Calculated properties

monoclinic HfO2, La_Hf-W_Hf pair, charge 0, spin 1/2, about C1 symmetry, nucleus: La with 7 O at 2.25 to 2.44 Å, part of the defect, 3.36 Å from the atom with the most spin | r²SCAN on HSE06 geometries | net spin within the atom's Voronoi cell 0.001 electrons
alpha-Al2O3, Ge_Al, net spin moment: 0 μB for charge +1, 1 μB for charge 0 | DD-r²SCAN (remark: one charge is never the lowest (negative U)) | mass-weighted displacement ΔQ between charge states +1 and 0 1.93 amu^½ Å | peak atomic displacement for the +1/0 charge-state pair 0.20 angstrom
gaseous ReS2, name: rhenium disulfide | G0W0@ωB97X-D3(BJ)//ωB97X-D3(BJ) (remark: not checked against measurements) | vertical ionization energy from occupied level 7 (counted from the HOMO, degenerate levels as one) 10.8 eV | vertical ionization energy from occupied level 8 (counted from the HOMO, degenerate levels as one) 11.4 eV | vertical ionization energy from occupied level 9 (counted from the HOMO, degenerate levels as one) 11.5 eV | vertical ionization energy from occupied level 10 (counted from the HOMO, degenerate levels as one) 11.6 eV | vertical ionization energy from occupied level 11 (counted from the HOMO, degenerate levels as one) 11.9 eV | vertical ionization energy from occupied level 12 (counted from the HOMO, degenerate levels as one) 12.1 eV
OH-terminated α-cristobalite SiO2(101) with 4.9 single Si-OH groups per nm², band of the symmetric C-H stretch of CH3 bonded to Si (3 modes per cell) at the reacting site before the step O-SiMe3* + AlMe2(OiPr) → O-AlMe(OiPr)* + SiMe4 (earlier: SiMe3(NMe2) binds at O-H and loses NMe2 as HNMe2), 1.6 nm² per periodic cell | r²SCAN+rVV10 (remark: such values missed their lab check in r2SCAN+rVV10) | harmonic band position averaged over modes with intensities as weights 3008 cm^-1 | anharmonicity-corrected wavenumber (Morse model) 2882 cm^-1 | harmonic frequency of the deuterated isotopologue (D replacing H) 2162 cm^-1
ZrSiO4 (I41/amd), F on O's site, charge 0, spin 1/2, about Cs symmetry, nucleus: Zr with 7 O at 2.12 to 2.34 Å, with the most spin | DD-PBE0 on HSE06 geometries (remark: not checked against measurements; this charge is never the stable one) | quadrupolar coupling constant of ⁹¹Zr 17.3 MHz
gas-phase ligand exchange Ru(CH3)Cp(CO)2 + AlCl3 → Ru(CH3)Cl(CO)2 + AlCpCl2 | ωB97M-V//ωB97X-D3(BJ) (remark: not checked against measurements) | ΔH_rxn at 298 K 175.9 kJ mol⁻¹ | Δ_rG(100 °C, 1 bar) 158.5 kJ mol⁻¹ | Δ_rG(200 °C, 1 bar) 154.1 kJ mol⁻¹ | Δ_rG(300 °C, 1 bar) 149.7 kJ mol⁻¹ | Δ_rG(400 °C, 1 bar) 145.3 kJ mol⁻¹
amorphous In-Ga oxide (In:Ga = 1:2), Ga atom (with a share of the trapped electrons; neighbours O at 1.84, 1.89 and 1.94 Å; nearest metal In at 2.74 Å; 1.8 Å from the defect) at an O vacancy (charge 0; the missing O was bonded to 2 In and 1 Ga; nearest metals In at 1.8 Å, Ga at 1.8 Å, In at 2.5 Å, Ga at 3.6 Å and Ga at 3.6 Å) | DFT (r2SCAN) (remark: not checked against measurements; a learned potential made the glass; with the core hole its sign may differ) | initial-state Ga 1s binding energy relative to the average for gallium in the defect-free film 0.08 eV | initial-state gallium 1s core-electron binding energy minus that of the same atom without the defect 0.35 eV
GaN, Sn_Ga-V_Ga pair, charge 0, spin 1, about Cs symmetry, nucleus: N with 3 Ga at 1.92 to 1.93 Å, with the most spin, mean of 2 alike | hybrid DFT (HSE06) | ¹⁴N HFC principal value A_ii (lowest in magnitude) -0.84 MHz | principal component of A(¹⁴N) with the second-largest magnitude -0.97 MHz | largest-magnitude principal value of the ¹⁴N hyperfine tensor 57.5 MHz | part of the ¹⁴N hyperfine constant a_iso due to core-electron spin polarization -19.9 MHz
pre-reaction complex of the gas-phase protolysis Al(CH3)2Cl + (CH3)3CNH2 → Al((CH3)3CNH)(CH3)Cl + CH4, spin-zero state | PBE0-D3(BJ)//ωB97X-D3(BJ) (remark: not checked against measurements) | H(298 K) − ΣH(free reactants, 298 K) -130.1 kJ mol⁻¹
*SiF2N(CH3)2 → *SiFN(CH3)2 + *F on the Si/Ti-terminated Ti5Si3(0001) facet | r²SCAN+rVV10//rev-vdW-DF2 (remark: the same calculation in rev-vdW-DF2 missed its lab check; run without spin, with rev-vdW-DF2's change with spin added; the program warned about an electronic state; the barrier may be too low, as DFT didn't follow the whole path) | E_a from the adsorbed reactant 0.69 eV
reaction Ru(dmbd)(CO)3* + O* → Ru(CH3C(CH2)C(CH2)CH2)(CO)3* + OH* on Ru(10-15) precovered with 5.9 O per nm², 1.69 nm² cell, dmbd: 2,3-dimethylbutadiene | harmonic transition-state theory on RPBE//rev-vdW-DF2 (remark: the search may have missed a lower arrangement of the layer; may be too fast, as any rise to the separated fragments isn't counted) | log₁₀(k_1/s⁻¹), forward step, per site with θ = 1 for each adsorbed reactant, T = 200 °C -3.4 | log₁₀(k_1/s⁻¹), forward step, per site with θ = 1 for each adsorbed reactant, T = 300 °C -0.6 | log₁₀(k_1/s⁻¹), forward step, per site with θ = 1 for each adsorbed reactant, T = 400 °C 1.4
amorphous In-Zn-O with In:Zn = 1:5, In atom (bonded to 5 O; 3.06 Å from the defect) at interstitial H (charge -1; as H on metal; nearest metals Zn at 1.7 Å, Zn at 1.7 Å, Zn at 2.1 Å, Zn at 2.6 Å and In at 3.1 Å) | LAK on r²SCAN geometries (remark: such values missed their lab check, which had only other elements; a learned potential made the glass; usually not the lowest form at this charge) | ¹¹⁵In NQCC (C_Q) -250 MHz